DFT results

RPBE//r2SCAN+rVV10 predicts that the reaction Zn* + 2 F* + CH3OH(g) → Zn vacancy + ZnF(OCH3)(g) + HF(g) at a top Zn atom (originally bonded to 4 F and 1 O) on fluorinated wurtzite ZnO(10-10), with 11.9 F per nm² (1.34 nm² cell) (remark: r2SCAN+rVV10 missed its lab check on which materials etch; the surface is metastable, as it has a lower form) has an overall reaction energy per atom removed of 1.79 eV.
HSE06-D3(BJ)//r2SCAN+rVV10 predicts that the reaction Al* + 3 F* + 2 Hacac(g) → Al vacancy + AlF(acac)2(g) + 2 HF(g) at a top Al atom (originally bonded to 5 F) on glassy AlF3 (1.39 nm² surface cell) (remark: r2SCAN+rVV10 missed its lab check on which materials etch; one site of one small amorphous model) has an overall reaction energy per atom removed of 2.83 eV.
RPBE//r2SCAN+rVV10 predicts that the reaction Sn* + 4 F* + 2 Sn(acac)2(g) → Sn vacancy + SnF2(acac)2(g) + 2 SnF(acac)(g) at a top Sn atom (originally bonded to 6 F) on SnF4(001) (1.65 nm² cell) (remark: r2SCAN+rVV10 missed its lab check on which materials etch) has an overall reaction energy per atom removed of 0.08 eV.
ωB97M-V//r2SCAN+rVV10 gives the reaction La* + 3 Cl* + HI(g) → La vacancy + LaCl2I(g) + HCl(g) at a top La atom (originally bonded to 8 Cl) on LaCl3(10-10) surface (1.96 nm² surface cell) (remark: r2SCAN+rVV10 missed its lab check on which materials etch) an overall reaction energy per atom removed of 5.47 eV.